Simulation summary

Task: estimate the DFT (r2SCAN) result for FeSb<sub>3</sub> skutterudite.
Answer: volume 24 Å³/atom

Q: What does r2SCAN+U give for GaMoF<sub>6</sub> in R-3, no. 148?
A: The volume is 13 Å³/atom.